When the (1 1 0) surface of iron digermanide (FeGe2) (space group Fm-3m) (outermost layer FeGe2, subsurface FeGe2) is calculated with DFT-r2SCAN, the surface relaxation Δz of the outer Fe atoms (relative to the slab center, outward positive) is 0.01 angstrom and the surface relaxation Δz of the outer Ge atoms (relative to the slab center, outward positive) is 0.06 angstrom. We ran DFT-r2SCAN on Ba6Ga5O(10-11) (space group R-3c) (outermost layer a half-occupied layer of O, subsurface Ga) and found that its surface relaxation Δz of the outer O atoms (relative to the slab center, outward positive) is -0.59 angstrom. When Ti2N2S(10-11) (space group P63/mmc) (outermost layer N, subsurface TiNS) is calculated with DFT-r2SCAN, the surface relaxation Δz of the outer N atoms (relative to the slab center, outward positive) is -0.04 angstrom. We ran DFT-r2SCAN on Pd2Al(0 0 1) (space group Pnma) (outermost layer Pd, subsurface Al) and found that its surface relaxation Δz of the outer Pd atoms (relative to the slab center, outward positive) is -0.13 angstrom. We ran DFT-r2SCAN on Nb2Se(1 0 0) (space group C2/m) (outermost layer Se, subsurface 2 Nb) and found that its surface relaxation Δz of the outer Se atoms (relative to the slab center, outward positive) is 0.03 angstrom. We ran DFT-r2SCAN on NdMnPO(1 0 2) (space group P4/nmm) (outermost layer MnO, subsurface P) and found that its surface relaxation Δz of the outer Mn atoms (relative to the slab center, outward positive) is -0.14 angstrom and its surface relaxation Δz of the outer O atoms (relative to the slab center, outward positive) is -0.01 angstrom. When Dy2ZrS5(0 0 1) (space group Pnma) (outermost layer S, subsurface 3 S) is calculated with DFT-r2SCAN, the surface relaxation Δz of the outer S atoms (relative to the slab center, outward positive) is 0.05 angstrom. We ran DFT-r2SCAN on Sr3Nb2O8(01-15) (space group R-3m) (outermost layer O, subsurface 2 O) and found that its surface relaxation Δz of the outer O atoms (relative to the slab center, outward positive) is 0.11 angstrom. When the (20-1) surface of Ca3Ag4In2 (space group C2/m) (ending in CaAg over Ag) is calculated with DFT-r2SCAN, the surface relaxation Δz of the outer Ca atoms (relative to the slab center, outward positive) is -0.23 angstrom and the surface relaxation Δz of the outer Ag atoms (relative to the slab center, outward positive) is -0.50 angstrom. When the (101) surface of Cu4Si (space group I4/m) (ending in Cu over Cu and Si) is calculated with DFT-r2SCAN, the surface relaxation Δz of the outer Cu atoms (relative to the slab center, outward positive) is -0.20 angstrom. When Y2Sc3Rh2(1 0 0) (space group C2/m) (outermost layer a half-occupied layer of Sc, subsurface Sc and YRh) is calculated with DFT-r2SCAN, the surface relaxation Δz of the outer Sc atoms (relative to the slab center, outward positive) is -0.19 angstrom. We ran r2SCAN+rVV10 on C7H9BrCuN(1 1 1) (space group C2/c) (outermost layer H (out of CH2), subsurface a half-occupied layer of H, HBr (out of H2Br), a half-occupied layer of C2H2, H (out of H2Br), a half-occupied layer of H, CH, 2 H, CH (out of CH2), C, 2 C, CuC, 3 H, C, N and CuCH2Br) and found that its surface relaxation Δz of the outer H atoms (relative to the slab center, outward positive) is 0.08 angstrom. We ran DFT-r2SCAN on ReAl12(1 1 0) (space group Im-3) (outermost layer a half-occupied layer of Al, subsurface 2 Al and 2 Al) and found that its surface relaxation Δz of the outer Al atoms (relative to the slab center, outward positive) is -0.35 angstrom. We ran DFT-r2SCAN on triclinic La2W2O9(1 0 0) (outermost layer O, subsurface La) and found that its surface relaxation Δz of the outer O atoms (relative to the slab center, outward positive) is -0.03 angstrom. When BaPbSi2O6(1 3 0) (space group Cmcm) (outermost layer 2 O (out of Si2O2), subsurface O, 2 Si (out of Si2O2) and Pb) is calculated with DFT-r2SCAN, the surface relaxation Δz of the outer O atoms (relative to the slab center, outward positive) is -0.66 angstrom. When CoAl3(0 1 0) (space group Pnma) (outermost layer Al, subsurface CoAl) is calculated with DFT-r2SCAN, the surface relaxation Δz of the outer Al atoms (relative to the slab center, outward positive) is -0.18 angstrom. When TiVO4(0 0 1) (space group C2/m) (outermost layer O, subsurface O and Ti) is calculated with r2SCAN+U, the surface relaxation Δz of the outer O atoms (relative to the slab center, outward positive) is -0.03 angstrom. We ran DFT-r2SCAN on HfTi2Pt4Sb4(0 0 1) (space group I-42m) (outermost layer a half-occupied layer of HfSb2, subsurface 2 Pt) and found that its surface relaxation Δz of the outer Sb atoms (relative to the slab center, outward positive) is -0.04 angstrom and its surface relaxation Δz of the outer Hf atoms (relative to the slab center, outward positive) is -0.07 angstrom. When half-Heusler YAuSn(1 0 0) (space group F-43m) (outermost layer a half-occupied layer of Au, subsurface YSn) is calculated with DFT-r2SCAN, the surface relaxation Δz of the outer Au atoms (relative to the slab center, outward positive) is -0.55 angstrom. We ran DFT-r2SCAN on Tl4Si5O12(1 1 -1) (space group C2/c) (outermost layer O, subsurface O and 2 O) and found that its surface relaxation Δz of the outer O atoms (relative to the slab center, outward positive) is -0.33 angstrom. We ran r2SCAN+U on BaVAs2O8(1 1 0) (space group P21/c) (outermost layer Ba, subsurface O) and found that its surface relaxation Δz of the outer Ba atoms (relative to the slab center, outward positive) is -0.70 angstrom. When Sr2(O2)F2(1 1 -1) (space group C2/m) (outermost layer F, subsurface O) is calculated with DFT-r2SCAN, the surface relaxation Δz of the outer F atoms (relative to the slab center, outward positive) is -0.12 angstrom. We ran DFT-r2SCAN on Ti2Mo2Ru(1 0 1) (space group I4/mmm) (outermost layer Ti, subsurface Mo) and found that its surface relaxation Δz of the outer Ti atoms (relative to the slab center, outward positive) is -0.12 angstrom. We ran r2SCAN+rVV10 on the (100) surface of Ba2Ge2Te5 (space group Pna21) (ending in Te over Ge and Te) and found that its surface relaxation Δz of the outer Te atoms (relative to the slab center, outward positive) is 0.16 angstrom. When the (21-30) surface of octalithium silicate (Li8SiO6) (space group P63cm) (outermost layer LiO (out of Li2O), subsurface LiO (out of Li2O), Li (out of Li2O), Li3O3, Li (out of Li2O) and Li) is calculated with DFT-r2SCAN, the surface relaxation Δz of the outer Li atoms (relative to the slab center, outward positive) is -0.06 angstrom and the surface relaxation Δz of the outer O atoms (relative to the slab center, outward positive) is -0.18 angstrom. We ran DFT-r2SCAN on Zr(AsO4)F(0 0 1) (space group C2/m) (outermost layer O, subsurface As) and found that its surface relaxation Δz of the outer O atoms (relative to the slab center, outward positive) is 0.07 angstrom. When perovskite yttrium scandate(1 0 0) (outermost layer 2 O, subsurface YO) is calculated with DFT-r2SCAN, the surface relaxation Δz of the outer O atoms (relative to the slab center, outward positive) is -0.30 angstrom. When the (010) surface of Cu3SbS4 (space group Pmn21) (ending in Cu2S2 over S) is calculated with DFT-r2SCAN, the surface relaxation Δz of the outer Cu atoms (relative to the slab center, outward positive) is -0.56 angstrom and the surface relaxation Δz of the outer S atoms (relative to the slab center, outward positive) is 0.03 angstrom. When HoMn2Ge2(1 0 1) (space group I4/mmm) (outermost layer Ge, subsurface Mn) is calculated with DFT-r2SCAN, the surface relaxation Δz of the outer Ge atoms (relative to the slab center, outward positive) is -0.04 angstrom. When the (1 1 0) surface of maslovite (BiPtTe) (outermost layer Bi, subsurface BiPt2Te) is calculated with r2SCAN+rVV10, the surface relaxation Δz of the outer Bi atoms (relative to the slab center, outward positive) is -0.50 angstrom. We ran DFT-r2SCAN on Sc3Fe2Si3(1 0 0) (space group Cmcm) (outermost layer Sc3Fe2Si3, subsurface Sc3Fe2Si3) and found that its surface relaxation Δz of the outer Fe atoms (relative to the slab center, outward positive) is -0.02 angstrom. When SrSn4(0 0 1) (space group Cmcm) (outermost layer a half-occupied layer of Sn, subsurface Sn and SrSn) is calculated with DFT-r2SCAN, the surface relaxation Δz of the outer Sn atoms (relative to the slab center, outward positive) is -0.54 angstrom.